DFT results

With HSE06 on r²SCAN geometries, we obtain for an O atom (bonded to 1 In, 1 Ga and 1 Zn; 3.84 Å from the defect) at interstitial H (charge +1; as a hydroxyl; nearest metals Zn at 2.3 Å, Zn at 2.3 Å, Zn at 2.6 Å, Zn at 2.6 Å and In at 2.8 Å) in a-InGaZnO4 (remark: such values missed their lab check; a learned potential made the glass; the sign means little, as η is near 1) an oxygen-17 quadrupolar coupling C_Q of 4.65 MHz.